monoclinic BiSbTe3 (P2/m), point defect F_Te, an ordered alloy, on the 1e site with 2 Sb + 4 Bi neighbours at a mean 3.23 Å by r²SCAN+rVV10 with HSE06 band edges (remark: this method missed its lab check) => highest stable charge 1 e, lowest stable charge -1 e
luzonite Ga0.75Al0.25As, point defect Mn_Al, an ordered alloy by HSE06 (remark: this method missed its lab check) => highest stable charge 0.00 e, lowest stable charge -1 e
tetragonal ordered Mg0.5Zn0.5Se (P-4m2), point defect Pt_i, an ordered alloy by HSE06 (remark: a lower state may be missing; this method missed its lab check) => highest stable charge 2 e, lowest stable charge 0.00 e
HfZrO4 (P-1), Br on O's site, an ordered alloy, on the 2i site with 1 Hf + 2 Zr + 1 O neighbours at a mean 2.20 Å by DD-RSH-CAM (remark: a lower state may be missing; a further charge may be stable; this method missed its lab check) => highest stable charge 3 e
cubic ordered In0.25Al0.75P (P-43m), point defect H_i, an ordered alloy by HSE06 (remark: a lower state may be missing) => highest stable charge 1 e, lowest stable charge -1 e
cubic ordered Mg0.75Cd0.25Te (P-43m), point defect La_Mg, an ordered alloy by r²SCAN+rVV10 with HSE06 band edges (remark: a further charge may be stable; this method missed its lab check) => highest stable charge 1 e, lowest stable charge 0.00 e
wurtzite CdS, point defect Ir_Cd by HSE06 => highest stable charge 2 e, lowest stable charge 0.00 e
monoclinic Al7BN8 (Cm), point defect Cd_B, an ordered alloy by r²SCAN with HSE06 band edges (remark: a further charge may be stable; this method missed its lab check) => highest stable charge 0.00 e, lowest stable charge -1 e
cubic ordered Mg0.125Zn0.875Se (F-43m), point defect Sb_Mg, an ordered alloy by DD-RSH-CAM => highest stable charge 3 e, lowest stable charge -1 e
monoclinic As2Se3, point defect Ca_As, on the 4e site with 3 Se neighbours at a mean 2.42 Å by HSE06 (remark: a charge may not be stable; not checked against measurements) => highest stable charge 3 e
substitutional defect P_W in an unsupported 2H-WS2 sheet one monolayer thick by dielectric-dependent range-separated hybrid r²SCAN => highest stable charge 1 e, lowest stable charge -1 e
cristobalite-like GeSe2 (I-42d), point defect C_Se by DD-RSH-CAM (remark: a charge may not be stable; a further charge may be stable) => highest stable charge 2 e
zinc-blende AlP (F-43m), Te on P's site by HSE06 (remark: a further charge may be stable; this method missed its lab check) => highest stable charge 1 e, lowest stable charge 0.00 e
zinc-blende GaP (F-43m), interstitial B by r²SCAN with HSE06 band edges (remark: a charge may not be stable; a lower state may be missing; a further charge may be stable) => highest stable charge 3 e
tetragonal ordered AlSb0.5As0.5 (P-4m2), point defect Cl_Sb, an ordered alloy by HSE06 (remark: a further charge may be stable) => highest stable charge 2 e, lowest stable charge 0.00 e
Si2CN4 (Aea2), interstitial B by r²SCAN with HSE06 band edges (remark: a lower state may be missing; a further charge may be stable) => highest stable charge 1 e
Zn2SnO4 (P4122), Ni on Zn's site, on the 4a site with 6 O neighbours at a mean 2.13 Å by DD-RSH-CAM (remark: a further charge may be stable; this method missed its lab check) => highest stable charge 2 e, lowest stable charge 0.00 e
α-MoO3, point defect W_i by HSE06 (remark: a lower state may be missing; a further charge may be stable; this method missed its lab check) => highest stable charge 6 e, lowest stable charge 0.00 e
rhombohedral Bi2Se3 (R-3m), interstitial N by HSE06 (remark: a lower state may be missing; a charge may not be stable; a further charge may be stable; this method missed its lab check) => highest stable charge 3 e
stibnite Sb2S3, point defect I_S, on the 4c site with 3 Sb neighbours at a mean 2.63 Å by HSE06 (remark: this method missed its lab check) => highest stable charge 1 e, lowest stable charge -1 e
substitutional defect La_Mo in an unsupported 2H-MoTe2 sheet one monolayer thick by dielectric-dependent range-separated hybrid r²SCAN (remark: a charge is only barely stable) => highest stable charge 1 e, lowest stable charge -2 e
bixbyite In2O3 (Ia-3), point defect Al_In, on the 8a site with 6 O neighbours at a mean 2.18 Å by r²SCAN with HSE06 band edges (remark: a further charge may be stable) => highest stable charge 1 e
ZrSiO4 (I41/amd), Ag on Si's site by HSE06 (remark: a charge may not be stable; the carriers may be the host's own; a further charge may be stable) => highest stable charge 3 e
cubic ordered AlSb0.125As0.875 (F-43m), point defect I_Sb, an ordered alloy by HSE06 (remark: a further charge may be stable) => highest stable charge 2 e, lowest stable charge 0.00 e
cubic AlSb (F-43m), point defect Li_i by DD-RSH-CAM (remark: a lower state may be missing; this method missed its lab check) => highest stable charge 1 e, lowest stable charge 0.00 e
alpha-As2Te3 (C2/m), Ti on As's site, on the 4i site with 6 Te neighbours at a mean 2.87 Å by HSE06 (remark: a further charge may be stable; this method missed its lab check) => highest stable charge 1 e, lowest stable charge 0.00 e
zinc blende ZnS (F-43m), point defect Mg_i by DD-RSH-CAM (remark: a lower state may be missing; a further charge may be stable; this method missed its lab check) => highest stable charge 2 e, lowest stable charge 0.00 e
Al_Mo with an adjacent S vacancy in freestanding single-layer 2H-MoS2 by HSE06 => highest stable charge 1 e, lowest stable charge -1 e
InAlP2 (P-4m2), interstitial Ni by r²SCAN with HSE06 band edges (remark: a lower state may be missing; a further charge may be stable; a charge may not be stable) => highest stable charge 2 e
YAG (Al5Y3O12) (Ia-3d), point defect Rh_Y by HSE06 (remark: a charge may not be stable; a further charge may be stable) => highest stable charge 2 e
cubic ordered ZnSe0.25S0.75 (P-43m), point defect Re_Zn, an ordered alloy by HSE06 (remark: a charge may not be stable) => highest stable charge 3 e, lowest stable charge -1 e
tetragonal ordered Ga0.5Al0.5Sb (P-4m2), point defect C_i, an ordered alloy by r²SCAN+rVV10 with HSE06 band edges (remark: a lower state may be missing) => highest stable charge 1 e